r2SCAN+rVV10 gives the (12-32) face of Sn9Cd7Ba6K2Ge30 [R3] (remark: may be polar) an E_surf of 0.8 J/m2.